DFT results

| Crystal | System | Theory | Shortest bond length from In to the ligand's ring N [Å] | Longest bond length from In to the ligand's ring N [Å] | r(In-OH) [Å] | Distance from In to the nearest coordinated water oxygen [Å] | Longest In–OH2 bond length [Å] |
|---|---|---|---|---|---|---|---|
| monocation [In(CH$_{2}$N$_{5}$)(CH$_{3}$N$_{5}$)(OH)(H$_{2}$O)$_{3}$]⁺ in water solution | octahedral, singlet, ligand bound by 2 ring N, protonated at ring N; ligand, in any protonation state: 5-aminotetrazolate | B3LYP-D4/C-PCM with no outer waters | 2.200 | 2.250 | 2.064 | 2.273 | 2.298 |